DFT results

Formula & Symmetry & System & Method & Result \\
\hline
cubic Ag$_2$Na & Fd-3m, #227 & spin-orbit: if heavy & r2SCAN & lowest principal value of ρ$_e$-ph at 300 K from r2SCAN with any correction for spin-orbit interaction 6.07 μΩ-cm; ratio of worst-direction to best-direction resistivity in r2SCAN, after any SOC correction 1.00; r2SCAN Ziman electron-phonon resistivity at 77 K, SOC-corrected where applicable 1.27 μΩ-cm; phonon-limited TCR at 300 K (r2SCAN, including any SOC correction) 0.344 % per K; Drude scattering time τ at 300 K 21.6 fs; plasma energy ħω_p (r2SCAN) 6.11 eV \\
LaZnAl3 & I4mm & spin-orbit: if heavy & r2SCAN & lowest principal value of ρ$_e$-ph at 300 K from r2SCAN with any correction for spin-orbit interaction 23.68 μΩ-cm; ratio of worst-direction to best-direction resistivity in r2SCAN, after any SOC correction 1.30; r2SCAN Ziman electron-phonon resistivity at 77 K, SOC-corrected where applicable 3.82 μΩ-cm; phonon-limited TCR at 300 K (r2SCAN, including any SOC correction) 0.372 % per K; electron transport relaxation time τ$_{tr}$ at 300 K (Drude model, r2SCAN, incl. any SOC correction) 17.3 fs; ω$_p$ (r2SCAN + SOC correction, if any) 3.32 eV \\